DFT results

Crystal & Space group & System & Theory & Remark & Result \\
\hline
In2GaP3 & Cm & neutral P vacancy (site 1 of 6), 36-atom cell, from the pure elements & r2SCAN+SOC & doubtful: it includes the strain energy of another functional's geometry & defect formation energy 3.1 eV \\
Pt$_3$NiCuAl$_7$ & Amm2 & neutral vacant Al site (site 3 of 5), 24-atom host supercell, chemical potentials taken from the elemental phases & HSE06 & doubtful: it includes the strain energy of another functional's geometry & defect formation energy 3.4 eV \\
B19′ NiTi & - & (001) facet, 9.3 Å slab & r2SCAN & - & work function 4.0 eV \\
ScIrGa$_2$ & P2$_1$/m & Ta on the Sc site, 1 of 8 replaced & optPBE-vdW & - & density of states within about 0.4 eV of the Fermi level 0.558 states/eV per atom \\
SrAuP & Immm & - & SOGGA & - & density of states within about 0.2 eV of the Fermi level 0.106 states/eV per atom \\
BaSrO$_2$ & P$\bar{6}$m2 & N on the O site, 1 of 18 replaced & r2SCAN & - & net spin moment of the cell 1 μB; largest spin moment on one atom 0.556 μB \\
L10 CoNi & P4/mmm & (110) facet, 6.9 Å slab & rMGGAC & doubtful: the run may have ended in a false, metastable or unconverged electronic or spin state & work function 4.6 eV \\
Ni$_3$AgCo$_2$Sn$_2$ & Pm & - & PBEsol & - & volume 13 Å³/atom \\
SnGe$_5$Si$_8$ & R3m & neutral interstitial Ge, 42 atoms per supercell & r2SCAN & - & largest shift of a host atom 1.733 Å \\
HfSnSe$_4$ & - & sheet & HSE06 & - & ionization energy 6.4 eV \\
Ni$_7$In$_3$ & C2/m & (010) facet, 5.7 Å slab & HSE06 & - & work function 4.3 eV \\
SrCaCu$_2$F$_8$ & I$\bar{4}$ & Cr on the Cu site (site 2 of 2), 1 of 8 replaced & HSE06 & - & computed gap between filled and empty levels 1.398 eV; net spin moment of the cell 9 μB; largest spin moment on one atom 2.590 μB \\
CdZn$_3$Te$_4$ & P$\bar{4}$m2 & neutral vacant Zn site (site 1 of 2), 32 atoms per supercell & HSE06 & doubtful: the run may have ended in a false, metastable or unconverged electronic or spin state & computed widest gap near the Fermi level 1.870 eV; computed gap between filled and empty levels 0.000 eV \\
KSrBi & P4/nmm & - & rSCAN & - & volume 47 Å³/atom \\
MnCu$_2$O$_5$ & C2/m & neutral vacant O site (2-fold site), 32 atoms per supercell & r2SCAN & - & density of states within about 0.4 eV of the Fermi level 0.339 states/eV per atom; spin polarisation near the Fermi level 20.19 %; net spin moment of the cell 5.26 μB \\
NiCu5Al2 & Fddd & - & PBEsol & - & density of states within about 0.4 eV of the Fermi level 0.376 states/eV per atom \\